crystal, space group, system, method, remark, result, observed
orthorhombic ZnO (zinc oxide), No. 62, "(100) slab, film thickness 14.2 Å", DFT (LDA), -, electron affinity 5.2 eV, ZnO (phase not stated): electron affinity 4.1 eV (from conduction band level relative to vacuum)
hexagonal HfCrP (hafnium chromium phosphide), No. 189, "(101̄0) slab, film thickness 22.7 Å", DFT-PBEsol, -, net moment 0.1 μB per atom, -
tetragonal Sr-Pd-In-Sn compound Sr₂PdIn₂Sn₄, No. 139, "La dopant on a Sr site, sublattice concentration 1/8", DFT (r2SCAN), -, substitution energy -0.5 eV, -
Sc3PdO, Cmcm, "(110) surface, 9.5 Å film", SevenNet-l3i5 (machine-learned potential), -, surface energy 0.7 J/m², -
cubic Ti-Ta-Mo-Ru compound TiTaMoRu, No. 216, "Hf dopant on a Ta site, sublattice concentration 1/8", r2SCAN+D3(BJ)-ATM, -, density of states within about 0.4 eV of the Fermi level 0.688 states/eV per atom, -
chalcopyrite CuAlTe₂, -, "Cr dopant on an Al site, sublattice concentration 1/8", DFT (r2SCAN), doubtful, substitution energy 1.2 eV, -
ZrVSe4, P21, "(001) surface, 13.1 Å film", hybrid DFT (HSE06), -, computed band gap 0.0 eV, -
cubic Li-Ta-Co-Ga compound LiTaCoGa, No. 216, -, DFT (r2SCAN), -, volume 13 Å³ per atom, -
rhombohedral KScSeTe, No. 160, "(112̄0) slab, film thickness 8.2 Å", AM05, doubtful: it includes the strain energy of another functional's geometry, surface energy 0.4 J/m², -
tetragonal Ti-In compound Ti₂In₅, No. 127, "Mn dopant on a Ti site, sublattice concentration 1/8", hybrid DFT (HSE06), -, spin polarisation near the Fermi level 6.17 %; largest spin moment on one atom 4.386 μB, -
HfSeTe, C2/m, "neutral H interstitial, 36-atom cell", r2SCAN+D3(BJ), -, density of states within about 0.4 eV of the Fermi level 0.195 states/eV per atom, -
Hf3ZrSe4H8, R3m, -, evGW0@r2SCAN, -, computed band gap 1.4 eV, -
monoclinic Ti-In-Hg compound Ti₄In₉Hg, No. 6, small pair separation, PET-MAD-S 1.6 (machine-learned potential), -, interaction energy of the pair (negative for attraction) 0.105 eV, -
Cd2Hg2SeS3, Cm, -, DFT-PBEsol, -, computed band gap 0.0 eV, -
orthorhombic Nb-Pd compound Nb₂Pd, No. 69, "(100) slab, film thickness 5.4 Å", DFT-PBEsol, -, density of states within about 0.2 eV of the Fermi level 0.886 states/eV per atom, -
Nb2GaC MAX phase, P63/mmc, "S substituting for C, 1 in 8", hybrid DFT (HSE06), -, density of states within about 0.4 eV of the Fermi level 0.356 states/eV per atom, -